Calculated properties

Se₄Ti₃(0001) surface (P6₃/m), 5.3 Å film; PBE; average distance from each atom to its closest neighbor 2.498 Å; film thickness (nucleus to nucleus) 4.358 Å; shortest nearest-neighbor distance 2.450 Å
PdPtSi(101̄0) surface (P6̄2m), 5.6 Å film; PBE; average distance from each atom to its closest neighbor 2.406 Å; film thickness (nucleus to nucleus) 4.162 Å; shortest nearest-neighbor distance 2.349 Å
ordered In₀.₄Ga₀.₄Al₀.₂P(112̄0) surface (R3m), 4.0 Å film; PBE; average distance from each atom to its closest neighbor 2.371 Å; film thickness (nucleus to nucleus) 2.778 Å; shortest nearest-neighbor distance 2.301 Å
Cl₂INa₃(112̄0) surface (P3̄m1), 8.5 Å film; PBE; average distance from each atom to its closest neighbor 2.793 Å; film thickness (nucleus to nucleus) 7.294 Å; shortest nearest-neighbor distance 2.707 Å
LaB6 (Pm-3m), (110) surface, 5.8 Å film; r²SCAN; average distance from each atom to its closest neighbor 1.873 Å; film thickness (nucleus to nucleus) 4.646 Å; shortest nearest-neighbor distance 1.656 Å
wurtzite GaP(112̄0) surface (P6₃mc), 9.7 Å film; PBE; average distance from each atom to its closest neighbor 2.354 Å; film thickness (nucleus to nucleus) 8.105 Å; shortest nearest-neighbor distance 2.316 Å
IrO₄Ti(100) surface (Cmmm), 6.4 Å film; PBEsol; average distance from each atom to its closest neighbor 1.894 Å; film thickness (nucleus to nucleus) 5.686 Å; shortest nearest-neighbor distance 1.840 Å
GeN₂Zn(112̄0) surface (R3m), 9.7 Å film; PBE; average distance from each atom to its closest neighbor 1.874 Å; film thickness (nucleus to nucleus) 8.685 Å; shortest nearest-neighbor distance 1.773 Å
rock-salt NSc(001) surface, 4.5 Å film; PBE; average distance from each atom to its closest neighbor 2.132 Å; film thickness (nucleus to nucleus) 2.135 Å; shortest nearest-neighbor distance 2.132 Å
B₃NP₂(100) surface (Imm2), 9.0 Å film; r²SCAN; average distance from each atom to its closest neighbor 1.668 Å; film thickness (nucleus to nucleus) 7.879 Å; shortest nearest-neighbor distance 1.450 Å
TiNiSi2, (100) film, about 8 Å thick (on the ordered crystal's own axes), with Ta for the outermost Ti; PBEsol; average distance from each atom to its closest neighbor 2.384 Å; separation of the outermost nuclei along the surface normal 6.109 Å; minimum distance d_min from a substitution site to any atom in the rest of the slab 2.478 Å
BFe(001) surface (Cmcm), 8.8 Å film; PBE; average distance from each atom to its closest neighbor 1.942 Å; film thickness (nucleus to nucleus) 7.292 Å; shortest nearest-neighbor distance 1.778 Å
rock-salt SSr(110) surface (Fm3̄m), 8.6 Å film; PBE; average distance from each atom to its closest neighbor 2.895 Å; film thickness (nucleus to nucleus) 6.349 Å; shortest nearest-neighbor distance 2.878 Å
cinnabar CdTe(101̄0) surface, 9.1 Å film; PBEsol; average distance from each atom to its closest neighbor 2.761 Å; film thickness (nucleus to nucleus) 8.549 Å; shortest nearest-neighbor distance 2.705 Å
C₂GePb₃(112̄0) surface (P3m1), 5.9 Å film; r²SCAN; average distance from each atom to its closest neighbor 2.179 Å; film thickness (nucleus to nucleus) 5.548 Å; shortest nearest-neighbor distance 1.271 Å
ordered BiSbSe₁.₅Te₁.₅ (Cm), isolated sheet, 3 layers; PBE+D3(BJ); average distance from each atom to its closest neighbor 2.920 Å; separation of the outermost nuclei along the surface normal 27.01 Å; average interlayer spacing 9.796 Å
B1 MgO(001) surface, 12.8 Å film; PBE; average distance from each atom to its closest neighbor 2.121 Å; film thickness (nucleus to nucleus) 10.69 Å; shortest nearest-neighbor distance 2.108 Å
CHfN₂Nb₂(001) surface (Immm), 18.8 Å film; PBEsol; average distance from each atom to its closest neighbor 2.167 Å; film thickness (nucleus to nucleus) 17.16 Å; shortest nearest-neighbor distance 2.065 Å
BNi₂(100) surface (I4/mcm), 9.8 Å film; r²SCAN; average distance from each atom to its closest neighbor 2.029 Å; film thickness (nucleus to nucleus) 8.859 Å; shortest nearest-neighbor distance 1.942 Å
Nb2VN3 (Pmn21), (100) surface, 8.7 Å film; PBE; average distance from each atom to its closest neighbor 2.081 Å; film thickness (nucleus to nucleus) 7.213 Å; shortest nearest-neighbor distance 1.937 Å
MnNiP(010) surface (Pnma), 3.4 Å film; LDA; average distance from each atom to its closest neighbor 2.217 Å; film thickness (nucleus to nucleus) 1.977 Å; shortest nearest-neighbor distance 2.183 Å
Ge₂PbSn(112̄0) surface (R3m), 8.9 Å film; PBE; average distance from each atom to its closest neighbor 2.715 Å; film thickness (nucleus to nucleus) 7.600 Å; shortest nearest-neighbor distance 2.670 Å
FeNiPt(112̄0) surface (P3m1), 4.0 Å film; PBEsol; average distance from each atom to its closest neighbor 2.410 Å; film thickness (nucleus to nucleus) 2.652 Å; shortest nearest-neighbor distance 2.267 Å
C54 TiSi2 (Fddd), (001) surface, 12.8 Å film; PBEsol; average distance from each atom to its closest neighbor 2.508 Å; film thickness (nucleus to nucleus) 10.65 Å; shortest nearest-neighbor distance 2.488 Å
AuSb₂Sn₂(100) surface (Aea2), 6.6 Å film; PBEsol; average distance from each atom to its closest neighbor 2.736 Å; film thickness (nucleus to nucleus) 5.357 Å; shortest nearest-neighbor distance 2.702 Å
O₂Ti(101̄1) surface (P3₁21), 3.9 Å film; PBE; average distance from each atom to its closest neighbor 1.882 Å; film thickness (nucleus to nucleus) 2.020 Å; shortest nearest-neighbor distance 1.878 Å
Mo (Im-3m), (110) surface, 8.9 Å film; PBEsol; average distance from each atom to its closest neighbor 2.635 Å; film thickness (nucleus to nucleus) 6.468 Å; shortest nearest-neighbor distance 2.635 Å
ordered Ga₀.₅Al₀.₅P(112̄0) surface (P3m1), 11.7 Å film; PBE; average distance from each atom to its closest neighbor 2.352 Å; film thickness (nucleus to nucleus) 10.06 Å; shortest nearest-neighbor distance 2.310 Å
NbSn₂(010) surface (Fddd), 4.9 Å film; PBEsol; average distance from each atom to its closest neighbor 2.744 Å; film thickness (nucleus to nucleus) 3.207 Å; shortest nearest-neighbor distance 2.538 Å
AlSc₃, (111)-oriented slab, about 10 Å thick, with Mg for the outermost Sc; PBEsol; average distance from each atom to its closest neighbor 3.007 Å; separation of the outermost nuclei along the surface normal 7.740 Å; minimum distance d_min from a substitution site to any atom in the rest of the slab 3.097 Å
RbBiO2 (C2/c), (001) surface, 12.6 Å film; PBE; average distance from each atom to its closest neighbor 2.285 Å; film thickness (nucleus to nucleus) 10.48 Å; shortest nearest-neighbor distance 2.014 Å
SrAl2Si2 (P-3m1), (11-20) surface, 6.3 Å film; PBEsol; average distance from each atom to its closest neighbor 2.609 Å; film thickness (nucleus to nucleus) 4.499 Å; shortest nearest-neighbor distance 2.452 Å